First-principles data

CsNBr (P-3m1)
functional: r2SCAN+rVV10
average Cs Bader charge: 0.85 e
average N Bader charge: -0.02 e
average Br Bader charge: -0.82 e

Ge<sub>8</sub>PdY<sub>4</sub> (Pmm2, orthorhombic)
functional: r²SCAN
average Y Bader charge: 1.67 e
average Pd Bader charge: -0.98 e
average Ge Bader charge: -0.71 e

PdPt6Ag (Amm2)
functional: r²SCAN
average Pd Bader charge: 0.13 e
average Pt Bader charge: -0.07 e
average Ag Bader charge: 0.31 e

Mg5InSn3 (P63/mcm)
functional: r²SCAN
average Mg Bader charge: 1.48 e
average In Bader charge: -0.70 e
average Sn Bader charge: -2.24 e

CrMo<sub>5</sub>W<sub>4</sub> (P4/mmm, tetragonal)
functional: r²SCAN
average W Bader charge: -0.08 e
average Mo Bader charge: 0.02 e
average Cr Bader charge: 0.23 e

Cu2MgAlS4 (I-42m)
functional: r²SCAN
average Cu Bader charge: 0.63 e
average Mg Bader charge: 1.67 e
average Al Bader charge: 2.33 e
average S Bader charge: -1.32 e

GaNi<sub>4</sub>Y<sub>4</sub> (C2/m, monoclinic)
functional: r²SCAN
average Y Bader charge: 1.49 e
average Ni Bader charge: -1.32 e
average Ga Bader charge: -0.67 e

Sr3PdBi2 (Pnma)
functional: r2SCAN+rVV10
average Sr Bader charge: 1.36 e
average Pd Bader charge: -0.96 e
average Bi Bader charge: -1.55 e